{"formula": "δ-Al3Ni2", "sg": "P-3m1", "xc": "PBE", "density of states within about 0.4 eV of the Fermi level [states/eV per atom]": 0.293}
{"formula": "double perovskite Ba2CoWO6", "case": "Co_i^{0}, 30-atom cell", "xc": "PBEsol", "remark": "doubtful", "density of states within about 0.4 eV of the Fermi level [states/eV per atom]": 0.306, "spin polarisation near the Fermi level [%]": -86.65}
{"formula": "NbWS3Te", "sg": "P3m1", "case": "As_S (site 1 of 3), 1 in 12", "xc": "LDA", "remark": "doubtful", "density of states within about 0.4 eV of the Fermi level [states/eV per atom]": 0.499}
{"formula": "GeSi4C", "sg": "P3m1", "case": "As_Ge, 1 in 4", "xc": "optB88-vdW", "density of states within about 0.4 eV of the Fermi level [states/eV per atom]": 0.121}
{"formula": "AgCu2Sn", "sg": "P2_1/m", "xc": "RPBE", "density of states within about 0.4 eV of the Fermi level [states/eV per atom]": 0.243}
{"formula": "In3GaN3As", "sg": "Pm", "case": "Cd_In (next to 3 N), 16.7% Cd", "xc": "PBEsol", "density of states within about 0.4 eV of the Fermi level [states/eV per atom]": 0.097}
{"formula": "Zr2TiPdSi4", "sg": "Pm", "case": "Ge_Si (next to 2 Pd, 5 Si, 2 Ti and 3 Zr), 6.25% Ge", "xc": "AM05", "density of states within about 0.4 eV of the Fermi level [states/eV per atom]": 0.454}
{"formula": "PtSSe", "sg": "C2/m", "xc": "PBE", "density of states within about 0.4 eV of the Fermi level [states/eV per atom]": 0.192}
{"formula": "MoSiC2", "sg": "P3m1", "case": "Fe substituting for Mo (site 2 of 2), 1 in 8", "xc": "PBE", "density of states within about 0.4 eV of the Fermi level [states/eV per atom]": 0.392}
{"formula": "Fe4CoPdNi2", "sg": "Amm2", "xc": "vdW-DF", "density of states within about 0.4 eV of the Fermi level [states/eV per atom]": 0.970, "spin polarisation near the Fermi level [%]": -54.64, "largest spin moment on one atom [μB]": 2.669}
{"formula": "PtPd2", "sg": "P-3m1", "case": "neutral Pd vacancy (next to 9 Pd and 3 Pt), 24-atom cell", "xc": "PBE+D3(BJ)-ATM", "remark": "doubtful", "density of states within about 0.4 eV of the Fermi level [states/eV per atom]": 1.508}
{"formula": "NbW2C2N", "sg": "P3m1", "case": "neutral W vacancy (next to 3 C and 3 N), 24-atom cell", "xc": "LDA", "density of states within about 0.4 eV of the Fermi level [states/eV per atom]": 0.372}